First-principles data

At the transition-state theory on HSE06-D3(BJ)//r2SCAN+rVV10 level, (dimethylamino)dimethyl(octyl)silane adsorbed on SiOCH model surface of methylated a-SiO₂ (2.8 Si-CH₃/nm², 1.4 OH/nm²) (2.90 nm² cell, gas at 10 Pa) (remark: not checked against measurements; one patch of a glass that a learned potential made; the slab may have a lower form) shows a log10 of the equilibrium fractional coverage by the intact molecule, ignoring reactions (250 °C) of -6.0.